Si–H-terminated α-cristobalite SiO₂(101) (4.9 Si–H nm⁻²), one impact of a neutral 25 eV Ar atom, normally incident, aimed 0.66 Å from H at height 0.8 Å and 1.16 Å from Si at depth 0.5 Å, substrate temperature 0 K, depths relative to the highest substrate atom, negative above it / r2SCAN molecular dynamics (remark: the total energy wasn't well conserved; one trajectory, not a mean) / projectile kinetic energy at 41.8 fs: 6.27 eV / projectile kinetic energy at 42.9 fs: 5.39 eV / projectile kinetic energy at 94.3 fs: 1.66 eV / projectile kinetic energy at 115.3 fs: 1.80 eV / projectile kinetic energy at 136.3 fs: 1.90 eV / projectile kinetic energy at 178.3 fs: 1.97 eV